Computed values

* amorphous SiO2 with 4.1 OH per nm², reaction O-H* + O-GaCl2* → (O)2GaCl* + HCl (later ligand exchange; following O-H* + GaCl3 → O-GaCl2* + HCl; the grafted Ga is bonded to one O and one OH of the surface), 1.45 nm² cell: HSE06-D3(BJ)//r2SCAN+rVV10 (remark: r2SCAN+rVV10 missed its lab check on barriers; one patch of a glass that a learned potential made) activation energy 1.46 eV
* hydroxylated α-Al2O3(0001), with 15.3 bridging OH per nm², reaction O-H* + Si2Cl6 → O-Si(SiCl3)Cl2* + HCl (first ligand exchange; SiCl3 = trichlorosilyl), 1.37 nm² cell: RPBE//r2SCAN+rVV10 (remark: r2SCAN+rVV10 missed its lab check on barriers; a more strongly bound state lies off this path) activation barrier, largest rise from a minimum to a saddle 1.08 eV
* (0001) face of beta-Si3N4 bearing 6.0 fluorine atoms and 6.0 NH groups per square nanometer, etch step (*N)SiF3 + CH3F(g) → *N(CH3) + SiF4(g) (CH3F breaking the last Si-N back bond; once the site has reacted with 2 HF), 1.50 nm² surface cell: HSE06-D3(BJ)//r2SCAN+rVV10 with a ωB97M-V cluster correction (remark: r2SCAN+rVV10 missed its lab check on barriers) activation energy Ea with respect to the adsorbed reactant state 3.40 eV, TS energy relative to isolated reactants 3.04 eV, reverse barrier from the adsorbed products 4.07 eV, largest forward energy span between any two states of the reaction profile, including desorption 3.40 eV
* Ge(100)-(2×1), with one H on each dimer atom, etch step (*Ge)2GeF2 + F(g) → (*Ge)GeF3 + *Ge• (F• breaking the Ge-Ge back bond; once the site has reacted with 1 HF), 1.28 nm² cell: RPBE//r2SCAN+rVV10 (remark: r2SCAN+rVV10 missed its lab check on barriers; a barrierless path may exist; its electronic state is in doubt; semilocal DFT tends to lower or remove radicals' barriers; the saddle covers only part of the step; the saddle may be that of another motion) forward activation energy, relative to the initial state (IS) 0.14 eV, transition state energy with respect to the separated reactants -2.69 eV, energy barrier of the back reaction from an intermediate 0.51 eV
* silicon (001)-2x1 passivated with hydrogen except at the sites involved, reaction Ga(CH3)2* + H* → GaCH3* + CH4(g) (elimination from an adsorbed fragment; the group's CH3 leaves with the other site's H, and its Ga atom bonds to that site) at the two atoms of one dimer (Si-Ga(CH3)2 and Si-H), 2.36 nm² supercell: HSE06-D3(BJ)//r2SCAN+rVV10 with a CCSD(T) cluster correction (remark: not checked against measurements) activation energy 2.25 eV, reverse barrier from the adsorbed products 1.36 eV
* (2×1) phase of Cl-covered Ge(001), reaction SiH4(g) + Cl* → SiH3* + HCl(g) (exchange with a surface group; the two bonds swap partners) at a surface Sn atom next to Ge, 2.56 nm² surface cell: HSE06-D3(BJ)//r2SCAN+rVV10 (remark: not checked against measurements) energy barrier measured from the adsorbed state 1.62 eV, ETS relative to separated reactants 1.39 eV, reverse barrier from the adsorbed products 1.41 eV, maximum uphill energy along the full pathway through desorption, from any state to any later one 1.62 eV
* adsorbate-free AlN(10-10), reaction SiH4(g) → SiH3* + H* (dissociative adsorption; SiH3 goes to the Al atom and H to the N atom) at two top atoms that face each other across a trough (bare Al and bare N), 1.23 nm² surface cell: rev-vdW-DF2//r2SCAN+rVV10 (remark: r2SCAN+rVV10 missed its lab check on barriers) energy barrier measured from the adsorbed state 0.51 eV, ETS relative to separated reactants 0.04 eV, reverse barrier 1.50 eV
* clean m-HfO2(001), etch step *HfF2 + HF(g) → *HfF2-F + H (on 1 O), where F is shared with Hf (HF splitting its H-F bond; once the site has reacted with 2 HF), 1.06 nm² surface cell: ωB97M-V//r2SCAN+rVV10 (remark: not checked against measurements; a barrierless path may exist; a higher saddle may lie on the way; a lower path may exist; the saddle covers only a later part of the step; the saddle may be that of another motion; the surface is metastable, as it has a lower form) energy barrier from the adsorbed state 0.36 eV, transition state energy with respect to the separated reactants -0.25 eV
* otherwise clean GaAs(001)-β2(2×4), reaction AsH3(g) + Cl* → AsH2* + HCl(g) (exchange with a surface group; the molecule's H atom bonds to the surface group's Cl atom, and the rest of the molecule stays on the surface) at a surface Ga atom at the trench's edge, a neighbouring As bears H, 2.55 nm² cell: ωB97M-V//r2SCAN+rVV10 (remark: not checked against measurements) energy barrier measured from the adsorbed state 2.10 eV, ETS relative to separated reactants 1.35 eV, reverse barrier from the adsorbed products 1.28 eV
* otherwise uncovered (110) surface of InAs, reaction Al(CH3)2* → AlCH3* + CH3* (decomposition of an adsorbed fragment; the group's CH3 moves to a surface In atom that is bonded to its site, and its Al atom bonds to a surface As atom that is two bonds from its site) at two bonded surface atoms (In-CH3 and As-Al(CH3)2), 1.57 nm² surface cell: HSE06-D3(BJ)//r2SCAN+rVV10 (remark: r2SCAN+rVV10 missed its lab check on barriers; the surface rearranged as it relaxed) activation energy relative to the initial point of the path 0.86 eV, reverse barrier 0.34 eV
* hydroxylated m-ZrO2(001) with 7.5 bridging OH groups per nm², reaction O-H* + Ta(NtBu)(NEt2)3 → O-Ta(NtBu)(NEt2)2* + HNEt2 (first ligand exchange), 1.07 nm² surface cell: r2SCAN+rVV10 (remark: this method missed its lab check on barriers; a lower path may exist; crowded by its periodic images) energy barrier measured from the adsorbed state 0.44 eV, ETS relative to separated reactants -1.21 eV, reverse barrier from the adsorbed products 0.66 eV
* hydroxylated rutile SnO2(110) (4.7 terminal OH nm⁻², 4.7 bridging OH nm⁻²), reaction OH* + NH3 → NH2* + H2O (surface group's replacement), 1.29 nm² surface cell: r2SCAN+rVV10 (remark: not checked against measurements; sensitive to the slab's thickness) energy barrier measured from the adsorbed state 2.29 eV, ETS relative to separated reactants 1.71 eV, reverse barrier from the adsorbed products 1.92 eV
* otherwise H-covered diamond(110), reaction BH2* → BH* + H* (decomposition of an adsorbed fragment; the group's H moves to a surface C atom that is bonded to its site) at two bonded surface atoms (C-BH2 and bare C), 1.07 nm² supercell: rev-vdW-DF2//r2SCAN+rVV10 (remark: r2SCAN+rVV10 missed its lab check on barriers; other bonds change too; the surface rearranged as it relaxed) activation energy 1.17 eV, reverse barrier 0.98 eV
* clean GaN(0001) with N adatoms, strained by −3.0% in its plane, reaction 2 N (adatoms) → N2(g) (desorption of a group V dimer) at two adatoms in neighbouring hollows (bare N and bare N), not counting the cost of moving one adatom there from the 2×2 pattern, 0.99 nm² cell: RPBE//r2SCAN+rVV10 (remark: not checked against measurements; a spin crossing wasn't calculated; its electronic state is in doubt; the forward barrier counts from a state in which a bond has already changed) energy barrier measured from an intermediate 2.94 eV
* chlorinated rutile TiO2(110), with 2.6 terminal Cl and 2.6 bridging Cl per nm², etch step *TiCl2 + HF(g) → *TiCl2-F + H (on 1 O), where F is shared with Ti (HF splitting its H-F bond), at a site where one Ti atom starts bonded to O at 1.83, O at 1.84, O at 1.96, O at 2.01, Cl at 2.47, Cl at 2.50 Å, 1.15 nm² cell: rev-vdW-DF2//r2SCAN+rVV10 (remark: not checked against measurements; a higher saddle may lie on the way; includes the strain of a crowded layer; sensitive to the slab's thickness; the saddle covers only a later part of the step) energy barrier from the adsorbed state 1.18 eV, transition state energy with respect to the separated reactants 0.38 eV
* clean (0001) surface of Ru, reaction TiCl3* → TiCl2* + Cl* (further dissociation; following TiCl4 → TiCl3* + Cl*; the grafted Ti is bonded to three Ru of the surface), 1.01 nm² surface cell: r2SCAN+rVV10 (remark: not checked against measurements; a higher saddle may lie on the way; the forward barrier counts from a state in which a bond has already changed; the saddle covers only a later part of the step; the starting surface has a lower form) activation energy relative to the initial point of the path 0.16 eV